Calculated properties

Cd2HgS2Se (Imm2) | vdW-DF | cell volume per atom: 29.1 A^3/atom
Cd3BeS2Te2 (Pm), +1.5% biaxial strain parallel to (001) | PET-OMat-S (machine-learned potential) | cell volume per atom: 28.1 A^3/atom
ZrTiV3Fe (R3m) | PET-OMat-S (machine-learned potential) | cell volume per atom: 15.1 A^3/atom
Cs2ZnCl3F2 (Amm2), -0.5% [010] uniaxial strain | r2SCAN | cell volume per atom: 27.2 A^3/atom
Ag7Cu (C2/m) | PBEsol | cell volume per atom: 16.0 A^3/atom
Ga3NAs2 (Imm2) | MACE-MPA-0 (machine-learned potential) | cell volume per atom: 19.3 A^3/atom
YPdAl5 (P4/mmm) | PET-OMAD-S (machine-learned potential) | cell volume per atom: 18.0 A^3/atom
AgCu (R-3m), -0.75% [0001] uniaxial strain | PBEsol | cell volume per atom: 14.2 A^3/atom
Ca2ZrSnO6 (Pm) | SevenNet-l3i5 (machine-learned potential) | cell volume per atom: 14.3 A^3/atom
ZrTi2W (P4/mmm) | PBEsol | cell volume per atom: 17.5 A^3/atom
Fe5Ni4Si3 (C2/m) | SevenNet-0 (machine-learned potential) (remark: doubtful: it relaxed to a cell whose proportions differ from the given one's by over 8%) | cell volume per atom: 10.9 A^3/atom
Hf2ZrS5Se (P3m1) | rev-vdW-DF2 | cell volume per atom: 22.6 A^3/atom